amorphous InGaZnO$_{4}$ with a low mass density of 4.75 g cm⁻³, without defects by r²SCAN (remark: such values missed their lab check; a learned potential made the glass) → per-sample mean magnitude of the ¹⁷O nuclear quadrupole coupling constant C_Q, averaged across 8 quenched samples 4.28 MHz, mean ¹⁷O QCC magnitude (C_Q, lowest of 8 quenched configurations) 3.96 MHz, mean absolute C_Q(¹⁷O), max. of 8 quenched samples 4.45 MHz, scatter (1σ) of the mean size of the quadrupole coupling C_Q of ¹⁷O (over 8 quenched samples) 0.15 MHz, mean size of the quadrupole coupling C_Q of ⁶⁷Zn (mean over 8 quenched samples) 27.8 MHz, mean size of the quadrupole coupling C_Q of ⁶⁷Zn (lowest of 8 quenched samples) 24.1 MHz
Si(100)-(2×1) with every dimer capped by one OH and one H, the OH groups aligned on one side of the row, O atom (in Cl2MoO2; bonded to Mo) of reacted MoO2Cl2 (inserted into a surface Si-Si bond), at a coverage of 0.85/nm² by PBEsol ΔSCF on r2SCAN+rVV10 geometries (remark: not checked against measurements; other products may be lower; less sure, as electrons probably drifted into a level that the hole pulls down) → O 1s binding energy shift relative to O bonded to Mo in gas-phase MoO$_{2}$Cl$_{2}$ -3.04 eV
surface reaction CH$_{2}$NH$_{2}$_ads → CHNH$_{2}$_ads + H_ads on single-crystal Ru(10$\bar{1}$1) by harmonic transition-state theory on rev-vdW-DF2 (remark: this method missed its lab check on barriers) → base-10 logarithm of the forward reaction rate constant in s⁻¹ at 200 °C 10.5, base-10 logarithm of the forward reaction rate constant in s⁻¹ at 300 °C 10.9, base-10 logarithm of the forward reaction rate constant in s⁻¹ at 400 °C 11.3, log10 of the reverse reaction rate per site in s⁻¹ at unit coverages and 300 °C 7.1
the gas-phase dissociative electron attachment e⁻ + WOS2 → WOS⁻ + S by B2GP-PLYP-D3(BJ)//ωB97X-D3(BJ) (remark: not checked against measurements) → 0 K thermochemical threshold energy 2.86 eV
amorphous In$_{2}$O$_{3}$, O atom (bonded to 4 In at 2.11 to 2.36 Å), quenched structure 1, no defects by r²SCAN (remark: such values missed their lab check; a learned potential made the glass) → C_Q(¹⁷O) 3.25 MHz, EFG asymmetry parameter η 0.83
gas-phase dissociative electron attachment e⁻ + TaF4(OiPr) → TaF3(OiPr)⁻ + F by PBE0-D3(BJ)//ωB97X-D3(BJ) (remark: not checked against measurements) → 0 K thermochemical threshold energy 4.69 eV
the gas-phase reaction Al(CH3CH(CH2)CH3)Cl2 → Al(CH3)Cl2 + CH3CHCH2 by r2SCAN+rVV10//PBE0-D3(BJ) (remark: the same calculation in ωB97M-V missed its lab check on main-group barriers) → enthalpy barrier at 298 K for one step 125.3 kJ mol⁻¹
amorphous SiO$_{2}$ with 4.1 Si-CH$_{3}$ groups/nm², F atom (bonded to Hf; F-Hf 1.90 Å; one of 2 alike) of intact adsorbed HfF4, at a coverage of 0.69/nm² by HSE06 ΔSCF on r2SCAN+rVV10 geometries (remark: not checked against measurements; one small patch, and a learned potential made the glass) → F 1s binding energy shift relative to F bonded to Hf in gas-phase HfF$_{4}$ -2.82 eV
reaction 2 NH* → NH2* + N* on N/Ti-terminated TiN(100) by r2SCAN+rVV10//rev-vdW-DF2 (remark: not checked against measurements) → reaction energy with each species adsorbed separately 0.46 eV
wurtzite GaN with 25% Mg and 8.33% W on the cation sublattice, fully relaxed, single Ga$_{32}$Mg$_{12}$W$_{4}$N$_{48}$ SQS by r²SCAN (remark: not checked against measurements) → electromechanical coupling coefficient k_t² 2.8 %
monoclinic zirconium oxide, Al at an interstitial site by r²SCAN → Al–O nearest-neighbour bond length for charge +3 1.79 Å, Al–O nearest-neighbour bond length for charge +2 1.81 Å, Al–O nearest-neighbour bond length for charge +1 1.77 Å
monoclinic hafnium dioxide in P2$_{1}$/c, defect pair of substitutional Al on the Hf site and H at an interstitial site, net spin moment: 1 μB for charge +1, 0 μB for charge 0 by DD-r2SCAN (remark: the same atoms are lower as another defect; from an extrapolated curve; such values missed their lab check) → lattice relaxation energy in charge state +1, starting from the relaxed structure of charge state 0 1.17 eV, Huang-Rhys parameter for charge state +1, from the relaxed geometry of charge state 0 35
bare Ru(0001) versus methylated amorphous SiO2 (a model of SiOCH), with 2.8 Si-CH3 and 1.4 OH per nm², initial uptake of tricarbonyl(trimethylenemethane)ruthenium after the inhibitor trimethoxy(propyl)silane (100 Pa; a layer with a one-molecule gap in each cell wherever it stays), precursor at 10 Pa by transition-state theory on optB88-vdW//r2SCAN+rVV10 (no better than guessing on published processes) (remark: r2SCAN+rVV10 missed its lab check on sticking probabilities; first steps on ideal surfaces, not a film's selectivity; one patch of a glass that a learned potential made; the limits are for a further step that takes 1 s or no time; the slab may have a lower form; this approach missed its lab check on selectivity; uptake on Ru(0001) may be too high; uptake on SiOCH may be too low) → lower limit of log10 r$_{uptake}$(Ru(0001)) − log10 r$_{uptake}$(SiOCH) at 250 °C 7.5, lower limit of log10 r$_{uptake}$(Ru(0001)) − log10 r$_{uptake}$(SiOCH) at 350 °C 7.0, orders of magnitude by which uptake on Ru(0001) is faster than on SiOCH at 250 °C, upper limit 9.1, orders of magnitude by which uptake on Ru(0001) is faster than on SiOCH at 350 °C, upper limit 10.5
Ir(111), with a quarter layer of O in fcc hollows (2×2), C atom (bonded to N and 2 C; C-N 1.36 Å, C-C 1.40 to 1.41 Å) of intact adsorbed benzotriazole, coverage 0.98 per nm² by PBEsol ΔSCF on r2SCAN+rVV10 geometries (remark: not checked against measurements) → core-level C 1s binding-energy shift (relative to C bonded to N and 2 C in gaseous benzotriazole, 1.38, 1.40 and 1.41 Å from its heavy neighbours, after adding the adsorbate-free surface's work function) -0.17 eV
(0001) surface of α-Al$_{2}$O$_{3}$ with 5.1 HF per nm² adsorbed on the clean surface, removal of one surface atom as H2O(g), 1.37 nm² surface cell by r2SCAN+rVV10 (remark: not checked against measurements; a rebuilt layer, which a real surface needn't reach; an upper bound) → removal energy of the most easily removed site found, with surface species providing any ligands 2.86 eV
rhombohedral YOF in R-3m, interstitial P by r²SCAN (remark: this charge state isn't settled) → P–O nearest-neighbour bond length for charge +5 1.53 Å, P–O nearest-neighbour bond length for charge +3 1.60 Å, P–O nearest-neighbour bond length for charge +1 1.69 Å, P–O nearest-neighbour bond length for charge -1 1.70 Å, P–Y nearest-neighbour bond length for charge -3 2.45 Å
clean W(110) surface, reaction [C2H6N]* + AlMe3 → Me* + [C2H6N]AlMe2 (AlMe3 = trimethylaluminium) at a full inhibitor layer of bis(dimethylamino)dimethylsilane (bound by SiMe2(NMe2)2 → SiC4H12N* + C2H6N*; 1.3 per nm²), 1.48 nm² surface unit cell, gas-phase pressure of 10 Pa by transition-state theory on optB88-vdW//r2SCAN+rVV10 (remark: not checked against measurements; from a constrained structure, not a true saddle; with estimated vibrations) → log10 of the forward rate constant from the adsorbed state (s⁻¹) at 250 °C 9.8, log10 of the reaction probability at 250 °C -1.6
unsupported (010) nanosheet comprising 12 cationic layers of m-Hf$_{0.5}$Zr$_{0.5}$O$_{2}$ (P21/c), layered order with Hf and Zr each on every other plane, no surface passivation by r2SCAN+rVV10 (remark: not checked against measurements) → ECoN in cation layer 7 (numbered from the side with the higher vacuum level) 6.7, ECoN in cation layer 8 (numbered from the side with the higher vacuum level) 6.7, ECoN in cation layer 9 (numbered from the side with the higher vacuum level) 6.8, ECoN in cation layer 10 (numbered from the side with the higher vacuum level) 6.6, ECoN in cation layer 11 (numbered from the side with the higher vacuum level) 6.5, ECoN in cation layer 12 (numbered from the side with the higher vacuum level) 5.3
near-interface hydrogen interstitial in Al$_{2}$O$_{3}$/4H-SiC(0001), 2.5 Å into the 4H-SiC from interface 1, the Si face, (0001), of 4H-SiC against Al2O3, bonded to 1 C + 1 Si at charge +1, bonded to 3 Si at charge -1 by TASK (remark: one site in one model; its depth differs with its charge; the same calculation in HSE06 missed its lab check) → effective correlation energy U for defect charge q = 0 -1.79 eV
gas-phase dissociative electron attachment e⁻ + NiMe → Ni + CH3⁻ by PBE0-D3(BJ)//ωB97X-D3(BJ) (remark: not checked against measurements; the double hybrid and the other functionals disagree) → 0 K thermochemical threshold energy 2.48 eV
amorphous indium-gallium oxide (3:1 In:Ga), O atom (bonded to 2 In and 1 Ga; 3.48 Å from the defect) at interstitial H (charge +1; as a hydroxyl; nearest metals Ga at 2.4 Å, In at 2.5 Å, Ga at 2.5 Å, In at 2.5 Å and In at 2.6 Å) by LAK on r2SCAN geometries (remark: such values missed their lab check; a learned potential made the glass; the structure isn't a minimum in HSE06) → C_Q(¹⁷O) 5.04 MHz
O vacancy near the interface of HfO$_{2}$/SiO$_{2}$ on Si(001), 0.5 Å into the amorphous SiO2 from interface 2, the first interface of SiO2 with HfO2, at a site bonded to 2 Hf + 1 Si by r²SCAN (remark: one site in one model; one charge is only metastable; the defect moves or rebonds away from this site; a nearby site is lower; a lower state of another sort isn't counted; the same calculation in HSE06 missed its lab check) → defect level (+2/+1) above E$_{V}$ of silicon 1.30 eV
NH$_{2}$NH* on NH-precovered Mo(110), 12.5 NH nm⁻², surface cell area 1.12 nm² by rev-vdW-DF2 (remark: this method missed its lab check on clean surfaces) → formation energy w.r.t. NH$_{3}$(g) + H$_{2}$(g) 1.03 eV, adsorption energy relative to that on the clean surface (positive = destabilized) 1.41 eV
WSi2 in I4/mmm, free-standing 0.8 nm diameter [100] nanowire, 12 atoms per repeat, as W4Si8, 300 K, current along the wire by PBEsol on rescaled r2SCAN geometries (remark: not checked against measurements; very sensitive to the Fermi level) → ballistic Landauer conductance at μ − E$_{F}$ = -0.2 eV 4.27 G₀, ballistic Landauer conductance at μ − E$_{F}$ = -0.1 eV 3.28 G₀, ballistic Landauer conductance at μ − E$_{F}$ = +0.1 eV 3.80 G₀, ballistic Landauer conductance at μ − E$_{F}$ = +0.2 eV 2.88 G₀
Cs single atom on suspended monolayer h-BN with a single V_B defect by rev-vdW-DF2 on r2SCAN+rVV10 geometries (remark: the same calculation in r2SCAN+rVV10 missed its lab check) → −ΔE$_{ads}$ at the most stable site, relative to the free atom 4.23 eV, energy at the top of the pass-through barrier, relative to the atom far from the sheet 3.39 eV, relative energy of the deepest site (zero: adatom on pristine sheet) -3.93 eV, ΔE$_{TS}$ for passing through the sheet (ref. adatom on pristine sheet) 3.69 eV
SiCl adsorbed on the Rh(211) surface by RPBE//rev-vdW-DF2 (remark: the same calculation in rev-vdW-DF2 missed its lab check) → E$_{f}$ [SiH$_{4}$(g)/HCl(g)/H$_{2}$(g) reference] -2.98 eV
AlFI$_{2}$ adsorbate on the Al/Ni-terminated NiAl(110) facet by RPBE//rev-vdW-DF2 (remark: the same calculation in rev-vdW-DF2 missed its lab check on binding energies; a bond is so stretched that an adsorbate may be little more than its pieces; some starts fell apart, so it may be short-lived) → harmonic free energy of adsorption at 10 Pa and 200 °C 0.32 eV, harmonic free energy of adsorption at 10 Pa and 300 °C 0.60 eV, harmonic free energy of adsorption at 10 Pa and 400 °C 0.87 eV
amorphous In-Ga-Zn oxide (In:Ga:Zn = 3:2:1), O atom (bonded to 2 In and 2 Ga; 3.06 Å from the defect) at interstitial H (charge +1; as a hydroxyl; nearest metals In at 2.4 Å, In at 2.6 Å, Ga at 2.6 Å, Ga at 2.6 Å and Zn at 2.7 Å) by r²SCAN (remark: such values missed their lab check; a learned potential made the glass) → C_Q(¹⁷O) 3.32 MHz, EFG asymmetry parameter η 0.66